Simulation summary

hybrid DFT (HSE06) gives Au on the Zn site (AuZn) in zinc orthostannate (P4_122, No. 91) (4c Wyckoff site, 4 O neighbors, mean distance 1.99 Å) a nearest-neighbour distance d_NN of Au (neighbour: O), charge -1 of 1.99 angstrom and a magnitude of the Au displacement from its lattice site for defect charge -1 of 0.74 angstrom.